When Sc6AlBi2 [P-62m] is calculated with DFT-r2SCAN, the spin wave stiffness D is 525 meV Å² and the exchange stiffness is 5.5 pJ/m.
We ran DFT-r2SCAN on Cu3RhO6 [R3, #146] and found that its spin wave stiffness D is 783 meV Å² and its exchange stiffness is 6.4 pJ/m.
When Ni2InO4 [Fd-3m, #227] is calculated with DFT-r2SCAN, the spin wave stiffness D is 262 meV Å² and the exchange stiffness is 4.1 pJ/m.
When Sr2ScRhO6 [Fm-3m, #225] is calculated with DFT-r2SCAN, the spin wave stiffness D is 238 meV Å² and the exchange stiffness is 1.5 pJ/m.
When LaMgIrO6 [P312] is calculated with DFT-r2SCAN, the spin wave stiffness D is 100 meV Å² and the exchange stiffness is 0.66 pJ/m.
We ran DFT-r2SCAN on VCr3Mn4 [Pmmm, #47] (remark: may be wrong, to judge by measurements) and found that its spin wave stiffness D is 6400 meV Å² and its exchange stiffness is 62 pJ/m.
We ran DFT-r2SCAN on HfTaFe [I4mm, #107] and found that its spin wave stiffness D is 982 meV Å² and its exchange stiffness is 6.9 pJ/m.
When Cr5Ir [P4/mmm, #123] is calculated with DFT-r2SCAN (remark: may be wrong, to judge by measurements), the spin wave stiffness D is 2740 meV Å² and the exchange stiffness is 42 pJ/m.
When V3Mn2Rh [P4/mmm] is calculated with DFT-r2SCAN (remark: may be wrong, to judge by measurements), the spin wave stiffness D is 13400 meV Å² and the exchange stiffness is 47 pJ/m.
When Ba2InTcO6 [Fm-3m, #225] is calculated with DFT-r2SCAN, the spin wave stiffness D is 381 meV Å² and the exchange stiffness is 2.2 pJ/m.
We ran DFT-r2SCAN on CaMnSbO6 [P-31c] and found that its spin wave stiffness D is 475 meV Å² and its exchange stiffness is 3.4 pJ/m.
When YCdCr2O8 [I-4m2, #119] is calculated with DFT-r2SCAN, the spin wave stiffness D is 278 meV Å² and the exchange stiffness is 0.71 pJ/m.
We ran DFT-r2SCAN on BaInTeO6 [P312] and found that its spin wave stiffness D is 509 meV Å² and its exchange stiffness is 1.4 pJ/m.
When V3W3Al2 [R32] is calculated with DFT-r2SCAN, the spin wave stiffness D is 615 meV Å² and the exchange stiffness is 1.8 pJ/m.
We ran DFT-r2SCAN on BaPtOsO6 [P312] and found that its spin wave stiffness D is 106 meV Å² and its exchange stiffness is 0.62 pJ/m.